Crystal, System, Method, Result
monoclinic HfO₂, "calcium-tantalum pair (Ca_Hf–Ta_Hf), spin-1/2 center with charge -2 and roughly C1 symmetry", r²SCAN on HSE06 geometries, spin population summed over all Ca atoms 0.00 electrons; spin population summed over all Hf atoms 0.12 electrons; spin population summed over all O atoms 0.26 electrons; spin population summed over all Ta atoms 0.62 electrons
monoclinic Ga₂O₃, "calcium-chlorine pair (Ca_Ga–Cl_O), charge state +1, S = 1/2, at the O site coordinated by 3 Ga (mean bond length 1.91 Å) and the Ga site coordinated by 6 O (mean bond length 2.00 Å), approximately C1 symmetry", r²SCAN on HSE06 geometries, spin population summed over all Ca atoms 0.00 electrons; spin population summed over all Cl atoms 0.00 electrons; spin population summed over all Ga atoms -0.02 electrons; spin population summed over all O atoms 1.02 electrons